## cubic Nb<sub>6</sub>PdGa in Pm-3, cubic
hybrid DFT (HSE06) results
near-Fermi-level density of states (DOS, window half-width ≈ 0.4 eV): 1.044 states/eV per atom

## monoclinic PtNi<sub>5</sub>GeSi<sub>5</sub> in Pm, monoclinic, V<sub>Ni</sub><sup>0</sup> center (site 4 of 5), supercell size: 24 atoms
hybrid DFT (HSE06) results
near-Fermi-level density of states (DOS, window half-width ≈ 0.4 eV): 0.228 states/eV per atom

## ScPd2Zn3 in P6/mmm
DFT (r2SCAN) results
near-Fermi-level density of states (DOS, window half-width ≈ 0.4 eV): 0.523 states/eV per atom

## Pd4CuSn in C2/m
hybrid DFT (HSE06) results
near-Fermi-level density of states (DOS, window half-width ≈ 0.4 eV): 0.298 states/eV per atom

## tetragonal ThRuSi<sub>3</sub> in I4mm, tetragonal
DFT (r2SCAN) results
near-Fermi-level density of states (DOS, window half-width ≈ 0.4 eV): 0.346 states/eV per atom

## triclinic Hf<sub>3</sub>Ta<sub>2</sub>NbC<sub>6</sub> in P-1, triclinic
r2SCAN+SOC results
near-Fermi-level density of states (DOS, window half-width ≈ 0.4 eV): 0.263 states/eV per atom

## trigonal Zr<sub>2</sub>Pt<sub>4</sub>S<sub>6</sub>AsSe<sub>5</sub> in P3m1, trigonal, intermediate pair configuration
DFT (r2SCAN) results
near-Fermi-level density of states (DOS, window half-width ≈ 0.4 eV): 0.210 states/eV per atom

## tetragonal Y<sub>2</sub>RuAgC in P4/mmm, tetragonal
r2SCAN+SOC results
near-Fermi-level density of states (DOS, window half-width ≈ 0.4 eV): 0.436 states/eV per atom

## trigonal Hf<sub>6</sub>PtGe<sub>2</sub> in P31m, trigonal
DFT (PBEsol) results
near-Fermi-level density of states (DOS, window half-width ≈ 0.4 eV): 0.836 states/eV per atom

## L10 NiFe, Pb<sub>Fe</sub> center, 1 of 16 replaced
r2SCAN+rVV10 results
near-Fermi-level density of states (DOS, window half-width ≈ 0.4 eV): 0.619 states/eV per atom
electron spin polarization in an energy window around E<sub>F</sub>: -52.23 %
maximum local spin moment: 3.057 μ_B

## tetragonal Ba<sub>3</sub>Ti<sub>2</sub>S<sub>7</sub> in I4/mmm, tetragonal, V<sub>Ba</sub><sup>0</sup> center (9-fold site), supercell size: 24 atoms
DFT (PBEsol) results
near-Fermi-level density of states (DOS, window half-width ≈ 0.4 eV): 0.444 states/eV per atom

## tetragonal AuAg<sub>2</sub> in I4/mmm, tetragonal, Pt<sub>Ag</sub> center, 1 of 18 replaced
HSEsol results
remark: doubtful
near-Fermi-level density of states (DOS, window half-width ≈ 0.4 eV): 0.197 states/eV per atom

## Co5Pt7 in Cm
r2SCAN+rVV10 results
near-Fermi-level density of states (DOS, window half-width ≈ 0.4 eV): 0.756 states/eV per atom
electron spin polarization in an energy window around E<sub>F</sub>: -44.22 %
maximum local spin moment: 2.245 μ_B

## HfPtGa6 in R-3m, Ta substituting for Hf, 25% Ta
DFT (r2SCAN) results
near-Fermi-level density of states (DOS, window half-width ≈ 0.4 eV): 0.291 states/eV per atom

## Ti2Nb5Mo in I4/mmm, Ta substituting for Nb (14-fold site), 1 in 20
DFT (PBEsol) results
near-Fermi-level density of states (DOS, window half-width ≈ 0.4 eV): 1.440 states/eV per atom

## Sc2AgGa in Fm-3m, neutral C interstitial, 32-atom cell
DFT (r2SCAN) results
near-Fermi-level density of states (DOS, window half-width ≈ 0.4 eV): 0.637 states/eV per atom

## Ba2Ir2BGe2 in C2/m, neutral B-on-Ir antisite, 28-atom cell
r2SCAN-L results
near-Fermi-level density of states (DOS, window half-width ≈ 0.4 eV): 0.331 states/eV per atom

## trigonal NbW<sub>4</sub>AlN<sub>6</sub> in P3m1, trigonal
hybrid DFT (HSE06) results
near-Fermi-level density of states (DOS, window half-width ≈ 0.4 eV): 0.495 states/eV per atom
modulus of rigidity (Hill average): 62.64 GPa
Young's modulus (Voigt–Reuss–Hill average): 175.0 GPa
elastic stiffness constant C<sub>11</sub>: 320.5 GPa
elastic stiffness constant C<sub>12</sub>: 217.0 GPa
elastic stiffness constant C<sub>13</sub>: 257.0 GPa

## trigonal ordered Hf<sub>0.2</sub>Zr<sub>0.8</sub>Se<sub>1.4</sub>Te<sub>0.6</sub> in P3m1, trigonal, V<sub>Se</sub><sup>0</sup> center (site 2 of 7), supercell size: 45 atoms
r2SCAN+D3(BJ)+SOC results
near-Fermi-level density of states (DOS, window half-width ≈ 0.4 eV): 0.317 states/eV per atom

## Nb3Mo4 in R-3, W substituting for Nb, 1 in 12
DFT (r2SCAN) results
near-Fermi-level density of states (DOS, window half-width ≈ 0.4 eV): 0.561 states/eV per atom

## CsRbCd8P4Bi2 in C2/m
vdW-DF-cx results
near-Fermi-level density of states (DOS, window half-width ≈ 0.4 eV): 0.129 states/eV per atom

## trigonal NbS in P3m1, trigonal, Bi<sub>Nb</sub> center, 1 of 18 replaced
DFT (r2SCAN) results
near-Fermi-level density of states (DOS, window half-width ≈ 0.4 eV): 0.606 states/eV per atom

## Sc6PtBi2 in P31m, neutral Pt interstitial, 27-atom cell
MS-PBEl results
near-Fermi-level density of states (DOS, window half-width ≈ 0.4 eV): 0.920 states/eV per atom

## tetragonal La<sub>2</sub>AgSi<sub>2</sub> in P4/mbm, tetragonal, B<sub>i</sub><sup>0</sup> center, supercell size: 30 atoms
hybrid DFT (HSE06) results
near-Fermi-level density of states (DOS, window half-width ≈ 0.4 eV): 0.406 states/eV per atom